Simulation summary

DFT-PBEsol gives BaSrZrPdO6 (space group F-43m) (remark: doubtful: the cell and its end members may not have kept one structure) an energy of mixing from Ba2ZrPdO6 and Sr2ZrPdO6 in the Fm-3m structure of 3.971 meV/atom.